{"formula": "Mg₃VSe₄", "sg": "#221", "xc": "HSE06", "computed min. direct gap [eV]": 2.67, "computed electronic band gap Eg with SOC included [eV]": 2.54}
{"formula": "LiMg₂InSb₄", "sg": "#7", "case": "temperature: 600, bands: hse06, carriers: holes, doping: 19", "xc": "strained cells' stresses (r²SCAN)", "longitudinal elastic modulus (AMSET input) [GPa]": 58}
{"formula": "Ag₂Hg₅GeS₈", "sg": "#119", "case": "start: r²SCAN, carriers: electrons", "xc": "G0W0@r²SCAN, with spin-orbit coupling where it matters, at 300 K", "electron DOS effective mass (G0W0) [m0]": 0.13}
{"formula": "Ni₂Al₃Ge", "sg": "#224", "xc": "r²SCAN", "magnetization M [μ_B/atom]": 0.00}